DFT results

AgMg<sub>2</sub>Pd<sub>2</sub>Sc<sub>5</sub> (space group P4/mbm) was studied in DFT-r2SCAN, where its spectral extent of optical hyperbolicity equals 0.00 eV and its average interband contribution to Im(ε) in the 800–2500 nm range equals 38.
Within r²SCAN+rVV10, AgKSe (space group P6<sub>3</sub>/mmc) is found to have a conduction-band effective mass of 0.11 m_e.
huntite (C<sub>4</sub>CaMg<sub>3</sub>O<sub>12</sub>) was studied in DFT-r2SCAN, where its Pugh's ratio B/G equals 2.33, its compressional wave velocity equals 7.73 km s⁻¹, its shear sound velocity equals 4.04 km s⁻¹, its average sound velocity equals 4.52 km s⁻¹, its Debye temperature equals 622 K and its minimum lattice thermal conductivity κ<sub>min</sub> equals 1.9 W/m·K.
Within DFT-r2SCAN, Gd2W2O9 (space group P21/c) is found to have a magnitude of m<sub>s</sub>(Gd) with SOC of 6.84 μB.
Au<sub>6</sub>GaY (space group C2/m) was studied in DFT-r2SCAN, where its stiffness coefficient c<sub>46</sub> equals 2.6 GPa.
Within DFT-r2SCAN, Au<sub>3</sub>MgPd<sub>3</sub> (space group P6<sub>3</sub>/m) is found to have a mean net atomic charge of Mg from Bader analysis of 1.62 e, a mean net atomic charge of Pd from Bader analysis of -0.30 e and a mean net atomic charge of Au from Bader analysis of -0.24 e.
C<sub>38</sub>H<sub>30</sub>Cl<sub>2</sub>O<sub>2</sub>P<sub>2</sub>Ru (space group P-1) was studied in DFT-HSE06, where its computed bandgap energy equals 3.92 eV.
HfRe2 (space group P63/mmc) was studied in DFT-r2SCAN, where its ħω_p equals 4.21 eV, its rms electron group velocity at E<sub>F</sub> equals 4.25 ×10⁵ m/s, its ρ·λ equals 12.3 ×10⁻¹⁶ Ω m², its minimum plasma energy ħω_p equals 4.11 eV, its largest principal plasma frequency equals 4.40 eV and its resistivity scaling figure of merit ρλ for the best axis equals 11.5 ×10⁻¹⁶ Ω m².